DFT results

Ag$_{5}$Al$_{2}$ (space group C2/m, No. 12) by r2SCAN (remark: metallic, and in good metals electrons carry most of the heat) → bulk/shear modulus ratio 3.89, v$_{l}$ 4.14 km/s, transverse sound velocity 1.81 km/s, average sound speed v$_{avg}$ 2.05 km/s, Debye temperature (Θ$_{D}$) 239 K, minimum phonon thermal conductivity 0.66 W/m-K